Compound  Symmetry  System  Theory  Result
C8H6Te2  P21/c  at 2 GPa  HSE06+D3  distance from H to its farthest first-shell neighbor 1.086 angstrom; relative change in volume ΔV/V0 -14.01 %
HgZn3Se4  P-4m2  -  BLYP  c13 48.61 GPa; c33 76.62 GPa; c44 26.73 GPa; Poisson's ratio from the Hill-averaged bulk and shear moduli 0.344; polycrystalline P-wave velocity 3.757 km s⁻¹; polycrystalline transverse sound velocity 1.832 km s⁻¹
InAlPt  P4/nmm  +1.5% uniaxial strain along [100]  SevenNet-0 (machine-learned potential)  mean atomic volume 20.1 Å³/atom
C7H6As2  P21  -  rVV10  E_f 0.06 eV per atom
AlCo6Ni  P4/mmm  -  MACE-MPA-0 (machine-learned potential)  c44 128.8 GPa; Poisson's ratio from the Hill-averaged bulk and shear moduli 0.300
HfTiO4  P-421m  +0.5% biaxial strain in the (001) plane  DFT-LDA  orientationally averaged effective hole mass (harmonic average) 2.537 m0
DyPtSb  I-4m2  +2% uniaxial strain along [001]  MACE-MPA-0 (machine-learned potential)  E_strained − E_unstrained 3.486 meV atom⁻¹; σ_uniaxial (tensile > 0) 2.320 GPa
BaSr3O8  Fmmm  -2% uniaxial strain along [001]  r²SCAN  E_strained − E_unstrained 4.152 meV atom⁻¹; σ_uniaxial (tensile > 0) -4.115 GPa